Simulation summary

r2SCAN with semicore states run on a-InGaZnO4 model prepared by cooling at 3 K/ps, O atom (bonded to 1 In, 1 Ga and 1 Zn at 1.88 to 2.20 Å), pristine structure from quench run 2 (remark: such values missed their lab check; a learned potential made the glass) finished: quadrupole coupling C_Q of ¹⁷O = 4.07 MHz